Simulation summary

formula	system	method	remark	equilibrium defect charge at EF − EV = 0, referenced to the 4H-SiC valence band [e]	thermodynamically stable charge state with the Fermi level at the 4H-SiC CBM [e]
O on C's site near the interface of nitrided SiO2 on the polar faces of 4H-SiC	0.9 Å inside 4H-SiC at interface 1 with nitrided SiO2 (Si face, (0001))	HSE06	one site in one model; shallow levels aren't counted	2	0.00